[PBEsol] MoRh₂Zn (110) surface (P4/mmm), 5.9-Å-thick slab: vacuum work function = 4.76 eV
[PBEsol] Nb₈Pd (I4/mmm): mean density of states in a window of roughly ±0.4 eV centred on E_F = 0.899 states/eV per atom
[r2SCAN] Heusler FeCo2Ge (Fm-3m): largest local magnetic moment (spin contribution) = 3.143 μB
[MVS] LaO₂ (010) surface (C2/m), 8.2-Å-thick slab: electron affinity (EA) = 0.45 eV